Calculated properties

We ran ωB97M-V/SMD//B3LYP-D4 on transition state 2 of the aqueous-phase WO2(OH)-OWO2OH + H3PO4 reaction (W–O scission, cluster model of WO3) (2 further explicit waters, etchant at 1 mol/L, a path on which the metal first binds the new group; at this point: W-O breaks) and found that its Wiberg bond index of the W–O bond to the leaving group is 0.05, its q_IAO(central W) is 2.10 e and its IAO partial charge of the leaving oxygen atom is -0.76 e.
We ran ωB97M-V/SMD//B3LYP-D4 on the first transition state encountered when aqueous F⁻ breaks the W-O bond of WO2(OH)-OWO2OH (a cluster representing WO3) (4 further explicit waters, etchant at 1 mol/L, a path on which the metal first binds the new group; at this point: W-F forms and H transfer) and found that its Wiberg bond index of the W–O bond to the leaving group is 0.74, its q_IAO(central W) is 2.05 e, its IAO partial charge of the leaving oxygen atom is -0.85 e and its W-F Wiberg bond order (forming bond) is 0.13.